Calculated properties

Within rMS-RPBEl, the Ca-Mg-Au compound CaMg2Au3 (P4/mmm) is found to have a ΔEf of -0.7 eV/atom.

Within GAM, the Sr-Zn-Al compound Sr2Zn3Al5 (P-4m2) is found to have a ΔEf of 0.2 eV/atom.

the mercury tin arsenide HgSnAs2 (I-42d) was studied in LDA (remark: doubtful: it includes the strain energy of another functional's geometry), where its ΔEf equals 0.0 eV/atom.

the Pd-Au-In compound PdAu2In4 (R-3m) was studied in PET-OMat-S (machine-learned potential), where its ΔEf equals -0.3 eV/atom.

the yttrium scandium indium nitride YScIn2N4 (P-42m) was studied in PET-OMat-S (machine-learned potential), where its ΔEf equals -0.8 eV/atom.

Fe4AsP (Imma) was studied in optB88-vdW (remark: not the ground state; doubtful: it includes the strain energy of another functional's geometry), where its ΔEf equals -0.2 eV/atom.

Within BEEF-vdW, the titanium niobium tin arsenide TiNbSn2As2 (P4mm) is found to have a ΔEf of -0.1 eV/atom.

BaGeTeO6 (P-6c2) was studied in HSE06 (remark: doubtful: it includes the strain energy of another functional's geometry), where its ΔEf equals -1.9 eV/atom.